r2SCAN predicts that MgRuIn4 (I4/mcm) has a wavelength (dip in reflectance) of 610 nm and a reflectance (dip in reflectance) of 49 %.